DFT results

[rev-vdW-DF2] α-cristobalite SiO2(101) with 4.9 single silanols per nm², band of the Si-O stretch of OH bonded to Si (mixed with the bend of OH bonded to Si; motion of the slab's own bonds; the lower in wavenumber of 2 such; 2 modes per cell) at the reacting site before the step O-SiMe3* + ZrCp(NMe2)3 → O-Zr(C5H5)(NMe2)2* + SiMe3(NMe2) (earlier: SiMe3(NMe2) binds at O-H and loses NMe2 as HNMe2), 1.6 nm² cell (remark: not checked against measurements): surface-normal component of the infrared intensity per cell = 180 km/mol